Calculated properties

We ran r2SCAN meta-GGA on Ru-substituting Cl at the [001] symmetric tilt Σ5 (210) grain boundary in CsCl-type RuAl (replacing ruthenium 2.1 Å from the grain-boundary plane, one solute atom for every 1.19 nm²) (remark: not checked against measurements) and found that its impurity segregation energy with respect to a substitutional lattice site in bulk RuAl (negative if bound) is -0.15 eV.